Task: estimate the PET-OMat-S (machine-learned potential) result for the (001) surface of Ta2NbGe3Si3 (C2) (6.7 Å film).
Answer: specific surface energy 1.7 J/m2

Q: What does PBE give for a neutral vacancy on the hafnium sublattice (VHf) in HfZrCN (R3m) (28-atom cell, from the pure elements)?
A: The formation energy is 5.4 eV.

Task: estimate the r2SCAN result for a HfTaC2(11-20) slab (R-3m) (6.4 Å film).
Answer: near-Fermi-level density of states (DOS, window half-width ≈ 0.2 eV) 0.374 states/eV per atom

Q: What does PW91 give for Cu3Au-type NbIr3?
A: The near-Fermi-level density of states (DOS, window half-width ≈ 0.2 eV) is 0.408 states/eV per atom and the avg. Fermi velocity vF is 6.040 10⁵ m/s.

Task: estimate the PBE result for a neutral P vacancy in Ga4PAs3 (I-42m) (32-atom cell).
Answer: mean radial shift ⟨Δr⟩ of the defect's first neighbours (negative if inward) -0.117 Å and max. displacement of host atoms 0.449 Å

Q: What does HSE06 give for a two-dimensional (2D) nanosheet of Hf4SeS7?
A: The IP is 6.7 eV.

Task: estimate the r2SCAN result for thorium oxide selenide (P4/nmm).
Answer: lattice constant a 4.039 Å, c 7.069 Å, density ρ 9.419 g/cc, ⟨dNN⟩ 2.647 Å and smallest interatomic separation 2.416 Å
When it is measured, a = 4.04, c = 7.02 Å (PbFCl type) and the density is 9.61 g/cm³ (PbFCl type, directly measured density).

Q: What does LDA give for a two-dimensional (2D) nanosheet of NbW3S4Se4 (R3m) (2 layers)?
A: The near-Fermi-level density of states (DOS, window half-width ≈ 0.2 eV) is 0.385 states/eV per atom.

Task: estimate the r2SCAN result for Y3Ag2AuMg3 (Amm2).
Answer: formation energy per atom -0.2 eV atom⁻¹

Q: What does PBE+D3(BJ) give for a neutral vacancy on the tungsten sublattice (VW) (next to 6 S) in tungsten sulfide selenide (P-6m2) (24-atom cell, from the pure elements)?
A: The formation energy is 6.3 eV.

Task: estimate the PBEsol result for the (11-20) surface of SrGaAl (P-6m2) (6.6 Å film).
Answer: ⟨dNN⟩ 2.810 Å, separation of the film's two opposite outermost atomic planes 4.457 Å and smallest interatomic separation 2.505 Å

Task: estimate the PBE result for a neutral vacancy on the sulfur sublattice (VS) (next to 4 Zn) in MgZn2S3 (P3m1) (24-atom cell).
Answer: calculated largest gap near EF 1.596 eV and calculated ε(lowest unoccupied) − ε(highest occupied) 1.596 eV

Q: What does MACE-MPA-0+D3(BJ) (machine-learned potential) give for InGa4P3As2 (R3m)?
A: The average volume per atom is 22 Å³ per atom.

Task: estimate the PBEsol result for InTiF4 (P-43m).
Answer: lattice constant a 5.077 Å, density ρ 3.028 g/cc, ⟨dNN⟩ 1.972 Å and smallest interatomic separation 1.859 Å

Task: estimate the PBE+D3 result for the (100) surface of KAgSb2S4 (C2) (13.6 Å film) (remark: doubtful: it includes the strain energy of another functional's geometry).
Answer: specific surface energy 0.2 J/m2

Q: What does PBEsol give for the (11-20) surface of GeS (R3m) (7.5 Å film)?
A: The ⟨dNN⟩ is 2.437 Å, the separation of the film's two opposite outermost atomic planes is 5.626 Å and the smallest interatomic separation is 2.409 Å.